[r2SCAN] HfSeTe, 2D sheet, +2.4% equibiaxial in-plane strain: E(ε) − E(0) = 11.20 meV per atom, avg. in-plane σ2D (tension > 0) = 1.713 N/m
[PET-OMAD-S (machine-learned potential)] ordered BaZr0.5Ti0.5O3 in #225, +3% [001] uniaxial strain, lateral dimensions fixed: E(ε) − E(0) = 10.14 meV per atom, applied uniaxial stress (σ > 0 for tension) = 7.670 GPa
[MACE-MPA-0 (machine-learned potential)] ordered Sn0.25Si0.75C in #215, +1.6% [111] uniaxial strain, lateral dimensions fixed: E(ε) − E(0) = 3.535 meV per atom, applied uniaxial stress (σ > 0 for tension) = 5.959 GPa
[LDA] ordered Hf0.5Ti0.5Si in #11, +2% [010] uniaxial strain, lateral dimensions fixed (remark: doubtful): E(ε) − E(0) = 4.929 meV per atom
[MACE-MPA-0 (machine-learned potential)] FeTiO3 in #161, +1% biaxial strain parallel to (0001), zero out-of-plane strain: E(ε) − E(0) = 2.482 meV per atom, mean in-plane stress σ∥ (positive = tensile) = 3.573 GPa
[PBE] SnTiPbBaO6 in #216, +2.4% [001] uniaxial strain, lateral dimensions fixed: E(ε) − E(0) = 5.588 meV per atom, applied uniaxial stress (σ > 0 for tension) = 5.464 GPa
[PBE+D3(BJ)] ordered W0.5Mo0.5S2 in #187, uniaxial strain ∥ [11-20]: +2.4%: E(ε) − E(0) = 6.489 meV per atom, applied uniaxial stress (σ > 0 for tension) = 4.990 GPa
[PBEsol] ordered Sn0.125Si0.875C in #160, [11-20]–[1-100] shear strain: +2.25%: E(ε) − E(0) = 3.084 meV per atom, shear component of the stress tensor = 3.952 GPa